Relaxed structures from a DFT study of these cases:
- interstitial Cl in ZrB2 (P6/mmm)
- a neutral B vacancy in ZrB2 (P6/mmm)
- Cl trapped at a vacancy of B in ZrB2 (P6/mmm)
- a neutral Zr vacancy in ZrB2 (P6/mmm)
- Cl trapped at a vacancy of Zr in ZrB2 (P6/mmm)
- Cl migration by the interstitial mechanism in ZrB2 (P6/mmm)

They can include metastable forms, forms that only their symmetry keeps from distorting, and reference structures, such as a clean host or a free molecule. Many lattices were held, and may come from another functional. Learned potentials proposed many of the starting structures, and made any amorphous part.

A supercell (128 B, 1 Cl and 64 Zr atoms), relaxed in r2SCAN:
193
Lattice="6.3352 -10.9729 0 -12.6704 0 0 0 0 -14.2039" pbc="T T T"
Zr -6.343 0.001 -14.202
Zr -3.161 0 -14.202
B -4.752 -9.508 -12.672
B -11.087 -1.464 -12.672
B -6.375 -8.987 -12.473
B -3.128 -8.987 -12.472
B -9.464 -1.985 -12.473
B -0.04 -1.986 -12.472
B 1.583 -10.059 -12.434
B -1.622 -10.049 -12.434
B 4.787 -10.049 -12.433
B -0.007 -9.147 -12.43
B 3.174 -9.146 -12.43
B -0.002 -7.319 -12.431
B 3.167 -7.319 -12.432
B -6.368 -7.243 -12.444
B -3.137 -7.242 -12.445
B -7.923 -6.381 -12.432
B -4.751 -6.363 -12.445
B -1.579 -6.382 -12.433
B 1.584 -6.416 -12.432
B -7.916 -4.591 -12.432
B -4.752 -4.557 -12.432
B -1.589 -4.591 -12.433
B 1.583 -4.61 -12.445
B -9.471 -3.729 -12.445
B -6.335 -3.654 -12.432
B -3.166 -3.653 -12.431
B -0.032 -3.73 -12.445
B -6.343 -1.826 -12.43
B -3.161 -1.826 -12.43
B -7.956 -0.924 -12.433
B -4.751 -0.914 -12.434
B -1.546 -0.924 -12.434
Cl -11.087 0 -11.876
Zr 1.583 -8.232 -10.65
Zr -4.752 -2.74 -10.65
Zr -7.923 -8.215 -10.641
Zr -4.752 -8.181 -10.627
Zr -1.582 -8.216 -10.642
Zr -6.336 -5.472 -10.646
Zr -3.167 -5.472 -10.645
Zr -0.001 -5.501 -10.645
Zr 3.167 -5.501 -10.646
Zr -7.916 -2.757 -10.641
Zr -1.587 -2.757 -10.642
Zr 1.583 -2.792 -10.627
Zr -6.321 0 -10.639
Zr -3.183 0.001 -10.639
Zr 6.162 -10.971 -10.425
Zr -9.331 -0.001 -10.424
B 1.583 -10.053 -8.854
B 0.015 -9.136 -8.852
B 3.153 -9.136 -8.853
B -6.343 -7.303 -8.86
B -3.162 -7.303 -8.86
B 0.004 -7.313 -8.865
B 3.161 -7.312 -8.864
B -7.92 -6.397 -8.865
B -4.751 -6.389 -8.866
B -1.583 -6.397 -8.865
B 1.584 -6.402 -8.867
B -7.919 -4.575 -8.865
B -4.753 -4.57 -8.867
B -1.586 -4.575 -8.865
B 1.583 -4.583 -8.866
B -9.496 -3.67 -8.86
B -6.33 -3.66 -8.864
B -3.173 -3.66 -8.865
B -0.006 -3.669 -8.86
B -6.321 -1.837 -8.853
B -3.184 -1.836 -8.852
B -4.751 -0.919 -8.854
B -4.753 -10.05 -8.842
B -1.538 -10.036 -8.814
B 4.703 -10.035 -8.813
B -6.344 -9.122 -8.833
B -3.158 -9.123 -8.832
B -9.495 -1.85 -8.833
B -0.01 -1.85 -8.832
B -11.086 -0.922 -8.842
B -7.871 -0.937 -8.813
B -1.631 -0.936 -8.814
Zr -4.751 -8.222 -7.09
Zr -1.578 -8.223 -7.087
Zr 1.583 -8.228 -7.091
Zr 4.745 -8.222 -7.087
Zr -6.336 -5.485 -7.095
Zr -3.169 -5.484 -7.096
Zr 0.001 -5.488 -7.096
Zr 3.167 -5.488 -7.095
Zr -7.913 -2.75 -7.087
Zr 1.583 -2.751 -7.09
Zr -4.751 -2.744 -7.091
Zr -1.591 -2.749 -7.087
Zr -9.496 0.001 -7.087
Zr -6.322 0 -7.072
Zr -3.182 0.001 -7.072
Zr -0.007 0 -7.087
B -4.752 -10.056 -5.324
B -1.583 -10.057 -5.319
B 1.582 -10.057 -5.314
B 4.748 -10.057 -5.318
B -6.336 -9.142 -5.323
B -3.167 -9.143 -5.323
B 0.001 -9.144 -5.321
B 3.167 -9.145 -5.321
B -6.338 -7.312 -5.327
B -3.167 -7.312 -5.327
B 0 -7.316 -5.322
B 3.165 -7.315 -5.322
B -7.919 -6.4 -5.325
B -4.751 -6.398 -5.329
B -1.584 -6.4 -5.325
B 1.584 -6.402 -5.326
B -7.92 -4.573 -5.325
B -4.753 -4.57 -5.326
B -1.585 -4.573 -5.325
B 1.583 -4.575 -5.329
B -9.501 -3.661 -5.327
B -6.333 -3.657 -5.322
B -3.169 -3.657 -5.322
B -0.001 -3.66 -5.327
B -9.503 -1.83 -5.323
B -6.336 -1.828 -5.321
B -3.17 -1.828 -5.321
B -0.002 -1.83 -5.323
B -11.087 -0.916 -5.324
B -7.916 -0.915 -5.318
B -4.751 -0.916 -5.314
B -1.586 -0.915 -5.319
Zr -4.752 -8.223 -3.562
Zr -1.582 -8.229 -3.557
Zr 1.584 -8.236 -3.554
Zr 4.749 -8.229 -3.557
Zr -6.337 -5.479 -3.565
Zr -3.166 -5.478 -3.564
Zr -0.002 -5.494 -3.564
Zr 3.168 -5.494 -3.565
Zr -7.918 -2.744 -3.557
Zr -4.752 -2.737 -3.554
Zr -1.586 -2.743 -3.557
Zr 1.584 -2.75 -3.562
Zr -9.501 0 -3.554
Zr -0.002 0 -3.554
Zr -6.336 0 -3.548
Zr -3.168 0 -3.548
B -4.753 -10.052 -1.811
B -1.585 -10.057 -1.784
B 1.583 -10.06 -1.776
B 4.75 -10.056 -1.785
B -6.337 -9.137 -1.792
B -3.166 -9.138 -1.792
B 0.003 -9.148 -1.783
B 3.166 -9.148 -1.783
B -6.349 -7.293 -1.812
B -3.156 -7.293 -1.813
B 0.001 -7.321 -1.79
B 3.163 -7.321 -1.792
B -7.921 -6.396 -1.799
B -4.751 -6.365 -1.823
B -1.582 -6.397 -1.799
B 1.584 -6.419 -1.795
B -7.918 -4.576 -1.799
B -4.752 -4.554 -1.795
B -1.586 -4.576 -1.799
B 1.582 -4.608 -1.823
B -9.49 -3.679 -1.812
B -6.332 -3.652 -1.792
B -3.17 -3.652 -1.79
B -0.013 -3.68 -1.813
B -9.502 -1.835 -1.792
B -6.334 -1.825 -1.783
B -3.171 -1.824 -1.783
B -0.002 -1.835 -1.792
B -11.086 -0.92 -1.811
B -7.919 -0.916 -1.785
B -4.751 -0.912 -1.776
B -1.584 -0.915 -1.784
Zr 6.329 -10.972 -0.061
Zr -4.752 -8.123 -0.129
Zr 1.583 -2.849 -0.129
Zr -9.497 -0.001 -0.061
Zr -1.573 -8.209 -0.022
Zr 1.583 -8.236 -0.005
Zr 4.739 -8.208 -0.023
Zr -6.337 -5.466 -0.021
Zr -3.166 -5.466 -0.022
Zr -0.003 -5.507 -0.022
Zr 3.169 -5.507 -0.021
Zr -7.908 -2.765 -0.023
Zr -1.595 -2.764 -0.022
Zr -4.751 -2.736 -0.005

A supercell (127 B, 1 Cl and 64 Zr atoms), relaxed in r2SCAN:
192
Lattice="6.3352 -10.9729 0 -12.6704 0 0 0 0 -14.2039" pbc="T T T"
Zr -3.146 -10.96 -14.181
Zr -0.001 -10.971 -14.196
Zr 3.144 -10.959 -14.183
Zr -6.337 -10.934 -14.186
Zr -7.92 -8.224 -14.198
Zr -4.75 -8.224 -14.197
Zr -1.583 -8.23 -14.194
Zr 1.581 -8.229 -14.196
Zr -9.498 -5.49 -14.198
Zr -6.335 -5.486 -14.201
Zr -3.172 -5.491 -14.197
Zr 0 -5.511 -14.179
Zr -11.05 -2.764 -14.184
Zr -1.621 -2.761 -14.184
Zr -7.913 -2.745 -14.198
Zr -4.757 -2.745 -14.198
B -4.752 -10.058 -12.424
B -1.581 -10.055 -12.42
B 1.579 -10.056 -12.418
B 4.75 -10.057 -12.425
B -6.335 -9.138 -12.421
B -3.166 -9.139 -12.42
B 0.001 -9.144 -12.42
B 3.167 -9.139 -12.421
B -6.337 -7.312 -12.424
B -3.168 -7.315 -12.421
B -0.001 -7.32 -12.419
B 3.167 -7.315 -12.421
B -7.917 -6.401 -12.421
B -4.753 -6.4 -12.422
B -1.587 -6.405 -12.419
B 1.588 -6.405 -12.42
B -7.917 -4.573 -12.426
B -4.756 -4.573 -12.424
B -1.585 -4.572 -12.424
B 1.584 -4.572 -12.425
B -9.496 -3.661 -12.418
B -6.334 -3.66 -12.421
B -3.173 -3.661 -12.42
B 0 -3.657 -12.419
B -9.503 -1.829 -12.425
B -6.336 -1.828 -12.421
B -3.17 -1.828 -12.424
B -0.001 -1.829 -12.424
B -11.087 -0.915 -12.419
B -7.913 -0.916 -12.42
B -4.756 -0.916 -12.421
B -1.583 -0.915 -12.421
Zr -4.752 -8.23 -10.652
Zr -1.585 -8.229 -10.65
Zr 1.585 -8.229 -10.651
Zr 4.752 -8.229 -10.652
Zr -6.335 -5.487 -10.652
Zr -3.168 -5.486 -10.652
Zr 3.169 -5.486 -10.652
Zr -7.919 -2.744 -10.652
Zr -4.752 -2.744 -10.652
Zr -1.583 -2.742 -10.654
Zr 1.584 -2.743 -10.655
Zr -6.336 -0.001 -10.651
Zr -0.001 -0.001 -10.655
Zr 0.001 -5.486 -10.647
Zr -9.503 -0.001 -10.647
Zr -3.169 0.001 -10.648
B -4.753 -10.059 -8.878
B -1.585 -10.058 -8.878
B 1.582 -10.058 -8.878
B 4.751 -10.058 -8.878
B -6.335 -9.145 -8.878
B -3.168 -9.144 -8.878
B 0.001 -9.145 -8.878
B 3.169 -9.144 -8.878
B -6.337 -7.315 -8.878
B -3.17 -7.314 -8.878
B -0.001 -7.315 -8.878
B 3.167 -7.314 -8.878
B -7.918 -6.402 -8.878
B -4.751 -6.401 -8.878
B -1.584 -6.401 -8.878
B 1.585 -6.402 -8.878
B -7.92 -4.572 -8.878
B -4.753 -4.571 -8.878
B -1.584 -4.571 -8.878
B 1.584 -4.571 -8.878
B -9.502 -3.658 -8.878
B -6.334 -3.658 -8.878
B -3.167 -3.658 -8.878
B 0 -3.658 -8.878
B -9.504 -1.83 -8.878
B -6.337 -1.829 -8.878
B -3.169 -1.829 -8.878
B -0.001 -1.829 -8.878
B -11.086 -0.914 -8.878
B -7.918 -0.915 -8.878
B -4.752 -0.916 -8.878
B -1.584 -0.914 -8.878
Zr -4.752 -8.23 -7.103
Zr -1.585 -8.229 -7.106
Zr 1.584 -8.229 -7.104
Zr 4.752 -8.229 -7.103
Zr -6.335 -5.487 -7.103
Zr -3.168 -5.486 -7.104
Zr 0.001 -5.486 -7.108
Zr 3.169 -5.486 -7.104
Zr -7.919 -2.744 -7.104
Zr -4.752 -2.744 -7.104
Zr -1.583 -2.742 -7.101
Zr 1.584 -2.743 -7.101
Zr -9.503 -0.001 -7.108
Zr -6.336 -0.001 -7.104
Zr -3.169 0.001 -7.108
Zr -0.001 -0.001 -7.101
B -4.752 -10.058 -5.331
B -1.581 -10.055 -5.336
B 1.579 -10.056 -5.337
B 4.75 -10.057 -5.331
B -6.335 -9.139 -5.335
B -3.166 -9.139 -5.336
B 0.001 -9.144 -5.336
B 3.167 -9.139 -5.334
B -6.337 -7.312 -5.332
B -3.168 -7.315 -5.335
B -0.001 -7.32 -5.336
B 3.167 -7.315 -5.334
B -7.917 -6.401 -5.334
B -4.753 -6.4 -5.334
B -1.587 -6.405 -5.336
B 1.588 -6.405 -5.336
B -7.917 -4.573 -5.33
B -4.756 -4.573 -5.332
B -1.585 -4.572 -5.332
B 1.584 -4.572 -5.33
B -9.496 -3.661 -5.338
B -6.335 -3.66 -5.334
B -3.173 -3.661 -5.336
B 0 -3.657 -5.337
B -9.503 -1.829 -5.33
B -6.336 -1.828 -5.334
B -3.17 -1.828 -5.331
B -0.001 -1.829 -5.332
B -11.087 -0.915 -5.337
B -7.913 -0.916 -5.335
B -4.756 -0.916 -5.334
B -1.583 -0.915 -5.335
Zr -3.146 -10.96 -3.574
Zr -0.001 -10.971 -3.559
Zr 3.144 -10.959 -3.572
Zr -6.337 -10.935 -3.57
Zr -7.92 -8.224 -3.557
Zr -4.75 -8.224 -3.558
Zr -1.583 -8.23 -3.562
Zr 1.581 -8.229 -3.559
Zr -9.498 -5.49 -3.558
Zr -6.335 -5.487 -3.555
Zr -3.172 -5.491 -3.559
Zr 0 -5.511 -3.576
Zr -11.05 -2.764 -3.571
Zr -1.621 -2.762 -3.572
Zr -7.913 -2.745 -3.558
Zr -4.757 -2.745 -3.558
B -1.573 -10.052 -1.776
B 1.571 -10.051 -1.776
B -4.726 -10.016 -1.776
B 4.72 -10.016 -1.776
B -6.336 -9.133 -1.776
B -3.153 -9.118 -1.776
B -0.001 -9.143 -1.776
B 3.152 -9.115 -1.776
B -6.337 -7.312 -1.776
B -3.167 -7.315 -1.776
B -0.001 -7.327 -1.776
B 3.163 -7.315 -1.776
B -7.918 -6.4 -1.776
B -4.752 -6.4 -1.776
B -1.598 -6.425 -1.776
B 1.598 -6.425 -1.776
B -7.917 -4.573 -1.776
B -4.755 -4.572 -1.776
B -1.608 -4.615 -1.776
B 1.605 -4.615 -1.776
B -0.001 -4.003 -1.776
B -9.492 -3.663 -1.776
B -6.335 -3.659 -1.776
B -3.177 -3.662 -1.776
B -9.455 -1.825 -1.776
B -6.337 -1.825 -1.776
B -3.22 -1.823 -1.776
Cl 0.008 -1.848 -1.776
B -7.89 -0.915 -1.776
B -4.783 -0.915 -1.776
B -10.786 -0.739 -1.776
B -1.887 -0.739 -1.776

A supercell (128 B, 1 Cl and 63 Zr atoms), relaxed in r2SCAN:
192
Lattice="6.3352 -10.9729 0 -12.6704 0 0 0 0 -14.2039" pbc="T T T"
Zr -3.178 -10.968 -14.2
Zr 3.177 -10.968 -14.2
Zr -4.77 -8.277 -14.196
Zr 4.77 -8.277 -14.197
Cl -0.007 -0.832 -14.018
B -4.742 -10.063 -12.385
B -1.586 -10.054 -12.421
B 1.583 -10.054 -12.421
B 4.74 -10.062 -12.384
B -6.335 -9.175 -12.412
B -3.169 -9.144 -12.409
B -0.001 -9.138 -12.427
B 3.169 -9.145 -12.41
B -6.336 -7.335 -12.416
B -3.173 -7.32 -12.428
B -0.002 -7.307 -12.433
B 3.171 -7.32 -12.429
B -7.916 -6.413 -12.427
B -4.755 -6.413 -12.428
B -1.585 -6.394 -12.432
B 1.584 -6.394 -12.433
B -7.919 -4.573 -12.432
B -4.754 -4.574 -12.43
B -1.59 -4.558 -12.435
B 1.586 -4.558 -12.435
B -9.505 -3.652 -12.435
B -6.335 -3.658 -12.431
B -3.166 -3.652 -12.436
B 0.001 -3.637 -12.426
B -9.494 -1.813 -12.406
B -6.335 -1.826 -12.427
B -3.178 -1.814 -12.408
B -7.916 -0.909 -12.421
B -4.754 -0.909 -12.421
B 0.001 -1.777 -12.295
B -10.992 -0.868 -12.257
B -1.677 -0.868 -12.257
Zr -9.502 -5.484 -10.659
Zr -3.17 -5.484 -10.658
Zr 0 -5.473 -10.659
Zr -6.336 -10.957 -10.59
Zr -3.135 -10.96 -10.607
Zr 0 -10.968 -10.648
Zr 3.135 -10.958 -10.608
Zr -4.749 -8.226 -10.642
Zr -1.578 -8.217 -10.648
Zr 1.577 -8.217 -10.648
Zr 4.749 -8.227 -10.642
Zr -6.337 -5.485 -10.65
Zr -11.076 -2.736 -10.646
Zr -7.912 -2.744 -10.647
Zr -4.759 -2.743 -10.646
Zr -1.595 -2.736 -10.649
B -4.746 -10.05 -8.861
B -1.578 -10.05 -8.866
B 1.575 -10.05 -8.865
B 4.744 -10.05 -8.861
B -6.335 -9.133 -8.862
B -3.162 -9.133 -8.865
B 0 -9.139 -8.871
B 3.162 -9.133 -8.865
B -6.336 -7.31 -8.872
B -3.166 -7.31 -8.874
B -0.002 -7.309 -8.878
B 3.164 -7.309 -8.874
B -7.919 -6.397 -8.874
B -4.752 -6.397 -8.874
B -1.584 -6.394 -8.877
B 1.584 -6.394 -8.877
B -7.921 -4.572 -8.876
B -4.752 -4.572 -8.875
B -1.586 -4.571 -8.879
B 1.584 -4.571 -8.879
B -9.499 -3.658 -8.875
B -6.335 -3.659 -8.876
B -3.172 -3.658 -8.877
B 0 -3.657 -8.873
B -9.498 -1.826 -8.871
B -6.336 -1.827 -8.87
B -3.175 -1.826 -8.87
B -0.001 -1.827 -8.87
B -11.08 -0.912 -8.859
B -7.91 -0.915 -8.863
B -4.76 -0.915 -8.864
B -1.59 -0.912 -8.86
Zr -3.163 -10.971 -7.097
Zr -0.001 -10.971 -7.097
Zr 3.161 -10.971 -7.097
Zr 6.334 -10.971 -7.104
Zr -4.751 -8.226 -7.099
Zr -1.582 -8.223 -7.1
Zr 1.583 -8.223 -7.1
Zr 4.749 -8.226 -7.098
Zr -6.335 -5.486 -7.103
Zr -3.17 -5.487 -7.103
Zr -0.001 -5.486 -7.104
Zr 3.168 -5.488 -7.102
Zr -7.917 -2.745 -7.101
Zr -4.757 -2.746 -7.102
Zr -1.587 -2.747 -7.105
Zr 1.588 -2.748 -7.105
B -4.75 -10.059 -5.332
B -1.581 -10.056 -5.33
B 1.578 -10.055 -5.33
B 4.747 -10.058 -5.332
B -6.335 -9.144 -5.332
B -3.165 -9.142 -5.329
B 0 -9.144 -5.327
B 3.165 -9.142 -5.329
B -6.337 -7.318 -5.325
B -3.169 -7.317 -5.327
B -0.001 -7.317 -5.325
B 3.166 -7.318 -5.328
B -7.918 -6.403 -5.327
B -4.753 -6.403 -5.327
B -1.586 -6.404 -5.329
B 1.586 -6.404 -5.329
B -7.92 -4.576 -5.329
B -4.754 -4.577 -5.33
B -1.589 -4.581 -5.337
B 1.586 -4.582 -5.337
B -9.498 -3.664 -5.335
B -6.335 -3.663 -5.327
B -3.174 -3.664 -5.334
B -0.001 -3.664 -5.334
B -9.497 -1.831 -5.335
B -6.337 -1.829 -5.331
B -3.177 -1.831 -5.335
B -0.001 -1.834 -5.349
B -11.084 -0.918 -5.339
B -7.913 -0.917 -5.331
B -4.758 -0.917 -5.331
B -1.588 -0.918 -5.34
Zr -4.752 -8.234 -3.552
Zr -1.582 -8.229 -3.553
Zr 1.58 -8.228 -3.552
Zr 4.75 -8.236 -3.551
Zr -6.337 -5.492 -3.553
Zr -3.175 -5.498 -3.55
Zr -0.001 -5.493 -3.56
Zr -11.075 -2.761 -3.591
Zr -1.598 -2.761 -3.591
Zr -7.911 -2.749 -3.558
Zr -4.762 -2.748 -3.559
Zr -9.493 -0.001 -3.573
Zr -6.337 0 -3.55
Zr -3.178 0 -3.573
Zr -0.002 -0.006 -3.584
Zr 3.173 -5.497 -3.549
B -0.003 -1.867 -2.005
B -11.06 -0.918 -1.893
B -1.612 -0.919 -1.897
B -4.764 -10.087 -1.785
B -1.59 -10.061 -1.777
B 1.587 -10.061 -1.779
B 4.761 -10.086 -1.787
B -6.335 -9.184 -1.775
B -3.177 -9.158 -1.784
B 3.176 -9.157 -1.784
B -0.001 -9.146 -1.775
B -6.337 -7.344 -1.777
B -3.177 -7.328 -1.773
B -0.002 -7.315 -1.773
B 3.174 -7.327 -1.773
B -7.915 -6.419 -1.772
B -4.756 -6.419 -1.772
B -1.586 -6.403 -1.775
B 1.585 -6.403 -1.774
B -7.918 -4.58 -1.774
B -4.756 -4.58 -1.776
B -1.589 -4.568 -1.786
B 1.585 -4.567 -1.784
B -9.504 -3.658 -1.783
B -6.335 -3.664 -1.772
B -3.168 -3.658 -1.783
B -0.001 -3.648 -1.811
B -9.503 -1.823 -1.799
B -6.336 -1.831 -1.777
B -3.171 -1.823 -1.802
B -7.922 -0.915 -1.78
B -4.749 -0.916 -1.781
Zr -0.001 -10.972 0.001
Zr -1.591 -8.234 0.001
Zr 1.589 -8.234 0.001
Zr -6.336 -5.501 0.001
Zr -3.175 -5.496 -0.001
Zr -0.002 -5.474 -0.004
Zr 3.173 -5.494 -0.001
Zr -11.081 -2.723 -0.025
Zr -7.922 -2.74 -0.002
Zr -4.749 -2.741 -0.002
Zr -1.595 -2.726 -0.029
